r2SCAN predicts that Cu1 Pd8 Si2 [Immm, no. 71] has a unit-cell edge length a of 3.961 angstrom, a cell length b of 6.903 angstrom, a c of 11.55 angstrom, a ρ of 10.21 g/cm³, a mean nearest-neighbour distance of 2.540 angstrom and a minimum interatomic distance of 2.511 angstrom.

r2SCAN predicts that Re replacing Si (site 1 of 2) in O2 Si1 [Ibam, no. 72] (1-in-12 replacement) (remark: doubtful: two programs disagree under PBEsol) has a largest atomic spin magnetic moment of 0.525 Bohr magnetons.